Simulation summary

AgBiTe₂ in P2/m, No. 10 was studied in r²SCAN+rVV10, where its shear modulus equals 12.3 GPa and its Young's modulus equals 33.7 GPa.
Within DFT (r2SCAN), CaNi2Al3 in P6/mmm is found to have a shear modulus of 63 GPa and a Young's modulus of 156 GPa.
Within DFT (r2SCAN), YNi₄Au in F4̄3m, No. 216 is found to have a shear modulus of 70.6 GPa and a Young's modulus of 185 GPa.
Within DFT (r2SCAN), LaNiSb in P6₃/mmc, No. 194 (no spin) is found to have a shear modulus of 34 GPa and a Young's modulus of 91 GPa.
LaMgB₈ in Pmmm, No. 47 was studied in DFT-PBE, where its shear modulus equals 109 GPa and its Young's modulus equals 266 GPa.
Within DFT (r2SCAN), TlEuS₂ in R3̄m, No. 166 is found to have a shear modulus of 22 GPa and a Young's modulus of 56 GPa.
Within DFT (r2SCAN), Sc3Al2N4 in P-3m1 is found to have a shear modulus of 122 GPa and a Young's modulus of 300 GPa.
Within DFT (r2SCAN), Li₂CdSi in R3̄m, No. 166 is found to have a shear modulus of 38 GPa and a Young's modulus of 91 GPa.
Within DFT-PBE, FeCoBeSi in P4/nmm, No. 129 is found to have a shear modulus of 131 GPa and a Young's modulus of 330 GPa.
LaCo₂Ni₂B₄ in P4̄, No. 81 was studied in DFT-PBE, where its shear modulus equals 67.9 GPa and its Young's modulus equals 182 GPa.
V₈O in P4₂/mnm, No. 136 was studied in DFT (r2SCAN), where its shear modulus equals 69 GPa and its Young's modulus equals 187 GPa.
Within r²SCAN+U, BeMnAl2O6 in P-1 is found to have a shear modulus of 150 GPa and a Young's modulus of 368 GPa.
Within DFT (r2SCAN), GdAl₂Si₂ in P3̄m1, No. 164 is found to have a shear modulus of 45 GPa and a Young's modulus of 113 GPa.
Within DFT-PBE, CrVO4-type InPO₄ in Cmcm, No. 63 is found to have a shear modulus of 50 GPa and a Young's modulus of 127 GPa.
AuInSn in F-43m was studied in DFT (r2SCAN), where its shear modulus equals 17 GPa and its Young's modulus equals 48 GPa.
Within r²SCAN+rVV10, SrScF₅ in C2/c, No. 15 is found to have a shear modulus of 24.9 GPa and a Young's modulus of 66.6 GPa.
Within DFT-PBE, LaSc₂Al₆ in I4₁/amd, No. 141 is found to have a shear modulus of 48 GPa and a Young's modulus of 119 GPa.
NaCaUCl6 in P3 was studied in r²SCAN+rVV10, where its shear modulus equals 21.4 GPa and its Young's modulus equals 55.6 GPa.
MnP-type IrSi in Pnma, No. 62 was studied in DFT-PBE, where its shear modulus equals 84 GPa and its Young's modulus equals 222 GPa.
rhombohedral CuFeO₂ was studied in r²SCAN+U, where its shear modulus equals 53 GPa and its Young's modulus equals 142 GPa.
Li3AlN2 in I-42d was studied in DFT (r2SCAN), where its shear modulus equals 103 GPa and its Young's modulus equals 237 GPa.
Within DFT-PBE, ScNiGa₂ in Cmcm, No. 63 is found to have a shear modulus of 61 GPa and a Young's modulus of 153 GPa.
LaOs₂Si₂ in I4/mmm, No. 139 was studied in DFT (r2SCAN), where its shear modulus equals 88 GPa and its Young's modulus equals 218 GPa.
ZrNiAl-type LaPdSn was studied in DFT (r2SCAN), where its shear modulus equals 41 GPa and its Young's modulus equals 106 GPa.
Within r²SCAN+rVV10, LiMgVO₄ in Cmcm, No. 63 is found to have a shear modulus of 62 GPa and a Young's modulus of 155 GPa.
Na₂ZnH₄ in P4̄2₁c, No. 114 was studied in DFT (r2SCAN), where its shear modulus equals 9 GPa and its Young's modulus equals 24 GPa.
Within DFT (r2SCAN), TaMoN in P4/nmm, No. 129 is found to have a shear modulus of 183 GPa and a Young's modulus of 462 GPa.
Within DFT (r2SCAN), α-CuGaO₂ (no spin) is found to have a shear modulus of 66 GPa and a Young's modulus of 176 GPa.
Within DFT (r2SCAN), KAgNpS₃ in Cmcm, No. 63 is found to have a shear modulus of 19 GPa and a Young's modulus of 48 GPa.
Within DFT-PBE, Nb₇Ni₆ in R3̄m, No. 166 is found to have a shear modulus of 85.4 GPa and a Young's modulus of 224 GPa.
NiPdSi in P-62m was studied in DFT (r2SCAN), where its shear modulus equals 69.7 GPa and its Young's modulus equals 188 GPa.
BiTa₇O₁₉ in P6̄c2, No. 188 was studied in r²SCAN+rVV10, where its shear modulus equals 50 GPa and its Young's modulus equals 138 GPa.